{"formula": "cation-ordered rock-salt Li3NbO4", "case": "hole-type charge carriers", "xc": "r2SCAN + spin-orbit coupling", "remark": "The holes are so heavy that they may hop rather than move in bands, which the calculation assumes", "S at carrier concentration 1e+18 cm⁻³ and T = 600 K [μV/K]": 900, "S at carrier concentration 1e+19 cm⁻³ and T = 600 K [μV/K]": 702, "S at carrier concentration 1e+20 cm⁻³ and T = 600 K [μV/K]": 504, "S at carrier concentration 1e+21 cm⁻³ and T = 600 K [μV/K]": 307}